Simulation summary

With PBEsol, we obtain for orthorhombic calcium scandium oxide (CaSc2O4) (space group Pnma, orthorhombic) (at 10 GPa) a computed minimum vertical band gap of 3.368 eV. With HSE06, we obtain for monoclinic Ag2NaRbSe2 (space group C2/m, monoclinic) a computed minimum vertical band gap of 3.122 eV and a harmonic mean of the directional hole effective masses of 1.314 m0. Calculations on trigonal Zn2Cd6Se5Te3 (space group P3m1, trigonal) (+2.25% shear strain between [0001] and [1-100]) with HSE06 yield a computed minimum vertical band gap of 0.918 eV, an E(ε) − E(0) of 0.199 meV/atom and a σ_shear of 0.324 GPa. Calculations on monoclinic C3IN (space group P21/m, monoclinic) (on the lattice of C3BrN) with HSE06+D3 yield a computed minimum vertical band gap of 4.190 eV and a harmonic mean of the directional hole effective masses of 1.769 m0.